formula; case; method; remark; result
amorphous indium gallium zinc oxide with an atomic ratio of In:Ga:Zn = 2:1:3; "nearest metal to an H on metal at an O vacancy holding one H (charge -1; with two electrons trapped on metals)"; LAK on r²SCAN geometries; "such values missed their lab check, which had only other elements; a learned potential made the glass; most sites may ionize in a larger cell; some sites aren't minima in HSE06; some sites include a lasting rearrangement of the glass; most sites are probably less stable than at charge +1"; "mean magnitude of the ¹¹⁵In quadrupolar coupling constant C_Q over 8 sites where that atom is In 243 MHz; ¹¹⁵In nuclear quadrupole coupling constant C_Q (absolute value, minimum over 8 indium sites) 147 MHz; upper end of the range of ¹¹⁵In C_Q magnitudes at 8 indium sites 335 MHz; SD (1σ) of abs(C_Q) for ¹¹⁵In over 8 In sites 81 MHz; ¹¹⁵In quadrupole coupling constant magnitude C_Q averaged over the 3 sites where the ¹¹⁵In bonds to 4 O and 1 H 247 MHz; ¹¹⁵In quadrupole coupling constant magnitude C_Q averaged over the 5 sites where the ¹¹⁵In bonds to 5 O and 1 H 240 MHz"
amorphous oxide of In and Zn in the atomic ratio 5:1; metal with a share of the trapped electrons at an O vacancy (charge 0); LAK on r²SCAN geometries; "such values missed their lab check, which had only other elements; a learned potential made the glass; most sites may ionize in a larger cell; some sites aren't minima in HSE06; some sites include a lasting rearrangement of the glass"; "mean magnitude of the ¹¹⁵In quadrupolar coupling constant C_Q over 33 sites where that atom is In 218 MHz; ¹¹⁵In nuclear quadrupole coupling constant C_Q (absolute value, minimum over 33 indium sites) 76 MHz; upper end of the range of ¹¹⁵In C_Q magnitudes at 33 indium sites 451 MHz; SD (1σ) of abs(C_Q) for ¹¹⁵In over 33 In sites 81 MHz; absolute value of C_Q(¹¹⁵In), averaged over the 9 sites with 3-fold oxygen coordination 257 MHz; absolute value of C_Q(¹¹⁵In), averaged over the 17 sites with 4-fold oxygen coordination 193 MHz"